[HISS] CoNi₄(100) slab in #87, 8.2 Å thick film (remark: doubtful: it includes the strain energy of another functional's geometry): surface energy = 1.16 J/m2
[HSE06 hybrid DFT] Ru2Pt2NiAl5 in P4/mmm, (110) surface, 4.3 Å film (remark: doubtful: it includes the strain energy of another functional's geometry): surface energy = 1.97 J/m2
[SevenNet-0 (machine-learned potential)] PdAuIn(11-20) slab in #166, 4.4 Å thick film: surface energy = 0.64 J/m2
[BEEF-vdW] Sc6ZnBi2 in P-62m, (10-10) surface, 13.5 Å film (remark: doubtful: it includes the strain energy of another functional's geometry): surface energy = 1.00 J/m2